Calculated properties

A neutral H interstitial in zinc-blende CdS (F-43m) (32-atom cell) was studied in DFT-PBEsol, where its maximum host-atom displacement equals 0.462 Å.
Within SCAN, a neutral Ca_{Sc} center in CaScPt4 (F-43m) (relative to the pure elements, supercell of 24 atoms) (remark: doubtful: it includes the strain energy of another functional's geometry) is found to have a defect formation enthalpy ΔH_f of 0.0 eV.
A Ge_{Ni} center in LiNiO2 (lithium nickel oxide) (I41/amd) (Ge doping level: 12.5%) was studied in DFT-PBE, where its unit cell dimension a equals 4.022 Å, its cell length c equals 8.410 Å, its average distance from the dopant site to its 6 nearest neighbors equals 1.933 Å and its lattice volume change on a per-atom basis equals 1.602 %.
A neutral Na_{Cu} center in Na2Cu2TeO6 (C2/m) (relative to the pure elements, supercell of 33 atoms) was studied in PET-OMat-S (machine-learned potential), where its defect formation enthalpy ΔH_f equals -1.5 eV.
Fe4Ni(100) (C2/m) (17.5-Å-thick slab) was studied in DFT-PBE, where its nearest-neighbor distance averaged over all atoms equals 2.433 Å, its distance between the top and bottom atomic planes of the slab equals 16.18 Å and its min. internuclear distance equals 2.365 Å.
Within DFT-PBEsol, CuAl3(010) (C2/m) (7.0-Å-thick slab) is found to have a nearest-neighbor distance averaged over all atoms of 2.607 Å, a distance between the top and bottom atomic planes of the slab of 5.639 Å and a min. internuclear distance of 2.488 Å.
TaNbO5 (Pmc21) was studied in DFT-PBE, where its formation enthalpy equals -2.7 eV atom⁻¹.
Within PET-OMat-S (machine-learned potential), B2 FeCo(110) (Pm-3m) (4.0-Å-thick slab) is found to have a surface energy σ of 2.3 J/m2.
Within DFT-PBE, CeAsS(100) (P4/nmm) (3.9-Å-thick slab) is found to have a surface energy σ of 0.7 J/m2.
Hf3ZrS5Se3 (Pm) was studied in r2SCAN+D3(BJ), where its formation enthalpy equals -1.8 eV atom⁻¹.
Within DFT-PBE, zinc-blende copper(I) chloride(110) (F-43m) (5.8-Å-thick slab) (remark: doubtful: the cells may differ in a second way, such as a distortion that only some of them made, so their differences needn't come from the stated change) is found to have a nearest-neighbor distance averaged over all atoms of 2.262 Å, a distance between the top and bottom atomic planes of the slab of 4.346 Å and a min. internuclear distance of 2.236 Å.
Within vdW-DF2, a sheet of r-boron nitride (4-layer) is found to have a hole effective mass (harmonic mean over directions) of 1.082 m0.
Within DFT-r2SCAN, an Ag_{Pt} center (site 1 of 3) in Y3Pt4 (R-3) (1 in every 16 substituted) is found to have a substitution energy of 1.9 eV.
A (11-20) film of GeTe (germanium telluride) (approx. thickness 8 Å, Pb instead of the outermost Ge) was studied in DFT (LDA), where its calculated band-gap energy equals 0.5 eV.
Within DFT-PBE, Ru2GeSi(001) (P21) (4.8-Å-thick slab) is found to have a surface energy σ of 2.0 J/m2.
Within PBE+D3(BJ), a sheet of HfTe2 (P-3m1) (1 layer) is found to have a formation enthalpy of -0.7 eV atom⁻¹.